At the rev-vdW-DF2 level, B₂NP (space group P6̄m2) shows a lowest q = 0 optical phonon frequency ν_opt (minus sign if imaginary) of -209.4 cm⁻¹.